Calculated properties

| Crystal | Symmetry | Theory | Result |
|---|---|---|---|
| Y3Pd12Sn | P4/mmm | DFT (r2SCAN) | yttrium 4d occupation number per atom 2.0; EF-referenced center of mass of the occupied Y 4d partial DOS -2.74 eV; palladium 4d occupation number per atom 9.4; EF-referenced center of mass of the occupied Pd 4d partial DOS -2.59 eV; tin 5s occupation number per atom 1.4; EF-referenced center of mass of the occupied Sn 5s partial DOS -7.49 eV |
| MnPtGe | P-6m2 | DFT (r2SCAN) | germanium 4p occupation number per atom 3.1; EF-referenced center of mass of the occupied Ge 4p partial DOS -4.53 eV |
| KAgPb2 | Cmcm | DFT (r2SCAN) | lead 6p occupation number per atom 2.7; EF-referenced center of mass of the occupied Pb 6p partial DOS -2.17 eV |
| gamagarite (Ba2FeV2O8(OH)) | - | r2SCAN+U | oxygen 2p occupation number per atom 5.0; centroid of the occupied O 2p PDOS (E_VBM = 0) -1.95 eV; hydrogen 1s occupation number per atom 0.3; centroid of the occupied H 1s PDOS (E_VBM = 0) -5.75 eV |
| Li2Ca2Ta3O10 | I4/mmm | DFT (r2SCAN) | tantalum 5d occupation number per atom 2.5; EF-referenced center of mass of the occupied Ta 5d partial DOS -7.58 eV; oxygen 2p occupation number per atom 5.0; EF-referenced center of mass of the occupied O 2p partial DOS -6.53 eV |
| FeSbS | Pbca | DFT (r2SCAN) | sulfur 3p occupation number per atom 4.4; centroid of the occupied S 3p PDOS (E_VBM = 0) -4.87 eV |
| GaC3NH12 | R3m | r2SCAN+rVV10 | gallium 4p occupation number per atom 1.8; centroid of the occupied Ga 4p PDOS (E_VBM = 0) -0.29 eV; carbon 2p occupation number per atom 3.1; centroid of the occupied C 2p PDOS (E_VBM = 0) -4.18 eV |
| K4Y3PaS8 | R-3m | r2SCAN+rVV10 | sulfur 3p occupation number per atom 4.9; EF-referenced center of mass of the occupied S 3p partial DOS -4.34 eV |